According to GGA-PBEsol, Rb2CaF2I2 (I4/mmm) has an atomic volume of 28.5 Å^3/atom.